Q: What does r2SCAN+rVV10 give for C16H20CaO12P2 (P-1)?
A: The incompressibility is 21 GPa.

Q: What does r2SCAN+rVV10 give for tantalum(IV) selenide (R-3m)?
A: The incompressibility is 42 GPa.
Measurements on TaSe2 (phase not stated) find a bulk modulus of 44 GPa.

Task: estimate the r²SCAN result for Ir₅FeMg₂B₂ (P4/mbm).
Answer: incompressibility 239 GPa

Task: estimate the r²SCAN result for Pd₅Sr₂P₂ (P4/mmm).
Answer: incompressibility 101 GPa

Task: estimate the r²SCAN result for Pt₃SrAs (P4mm).
Answer: incompressibility 131 GPa

Task: estimate the r²SCAN result for AlAu₂AgSr (I-4m2).
Answer: incompressibility 76 GPa

Task: estimate the r²SCAN result for Rh₄ZrSc₅ (P4/mmm).
Answer: incompressibility 120 GPa

Task: estimate the r2SCAN+rVV10 result for C₁₂H₁₁N₃O₂ (P-1).
Answer: incompressibility 13 GPa